[GFN1-xTB (tight binding)] Ga9NAs8 [No. 157] (remark: without LO-TO splitting): highest phonon wavenumber at q = 0 (without LO–TO splitting) = 318 cm⁻¹
[LDA] PdZn3N [No. 221]: E_form = 0.1 eV per atom
[r²SCAN] Mg3HgS4 [No. 65]: E_form = -1.2 eV per atom
[TASK] Cs2CaI4 [No. 139], under biaxial strain of +1.6% in the (001) plane, other dimensions fixed: theoretical Eg (direct) = 5.461 eV
[r2SCAN+D3(BJ)] MgGeP2O8 [No. 12], +2% strain applied along the [001] axis: lowest ω_opt(Γ) (< 0 if imaginary) = 149.9 cm⁻¹, direction-averaged optical dielectric constant = 2.899, mean long-wavelength refractive index = 1.703
[HSE06] Cd4SeTe3 [No. 25]: theoretical Eg (direct) = 1.349 eV
[PET-OMat-S (machine-learned potential)] TaCr2Mn [No. 216] (remark: without LO-TO splitting): highest phonon wavenumber at q = 0 (without LO–TO splitting) = 282 cm⁻¹
[r²SCAN] LiSr2AgO4 [No. 123]: theoretical bandgap energy = 1.0 eV
[r²SCAN] Al5NAsP2Sb [No. 8]: mean nearest-neighbour (NN) distance of arsenic for a coordination number of 4 = 2.423 angstrom, mean nearest-neighbour (NN) distance of phosphorus for a coordination number of 4 = 2.380 angstrom
[r²SCAN] AlSiCN [P3m1], +3% biaxial strain in the (11-20) plane, other dimensions held: theoretical Eg (direct) = 4.080 eV
[PET-OMat-S (machine-learned potential)] NbSi4C5 [No. 156]: E_form = -0.1 eV per atom
[PBEsol] Hf2MnRh [No. 123], -0.8% strain applied along the [110] axis: volume per atom = 16 Å³/atom